Computed values

With r2SCAN+rVV10, we obtain for W2SiSe4S2 (P-3m1) a shear modulus of elasticity of 37 GPa and a tensile modulus of 89 GPa. With r2SCAN+rVV10, we obtain for Se11S (P2) a shear modulus of elasticity of 11 GPa and a tensile modulus of 28 GPa. Calculations on Be2SnGeP4 (Pmn21) with r²SCAN yield a shear modulus of elasticity of 61 GPa and a tensile modulus of 148 GPa. Calculations on intermetallic LaAg4Cd7 (I-4) with r²SCAN yield a shear modulus of elasticity of 15 GPa and a tensile modulus of 43 GPa. Calculations on the beryllium platinum sulfide BePtS2 (P4_2/mmc) with r²SCAN yield a shear modulus of elasticity of 43 GPa and a tensile modulus of 114 GPa. With r2SCAN+rVV10, we obtain for Bi4O4I3Cl (Amm2) a shear modulus of elasticity of 22 GPa and a tensile modulus of 54 GPa. Calculations on SrV2O6 (C2/m) with r²SCAN yield a shear modulus of elasticity of 22 GPa and a tensile modulus of 52 GPa. With GGA-PBEsol, we obtain for InGa3Al2 (P4/mmm) a shear modulus of elasticity of 5 GPa and a tensile modulus of 14 GPa.